Simulation summary

r2SCAN+rVV10 gives an I atom (in I3Ti; bonded to Ti, and to 3 W of the surface; one of 2 alike) of reacted TiI4 (split into I3Ti (on W) and I (on W)) on adsorbate-free W (110) facet (coverage 0.88 per nm²) (remark: other products may be lower) an I–Ti bond length of 3.06 angstrom, a min. I-W bond length (to surface) of 2.88 angstrom, a max. I-W bond length (adsorbate-substrate) of 3.05 angstrom and a perpendicular height above the outermost heavy atom of the adsorbate-free substrate of 2.4 angstrom.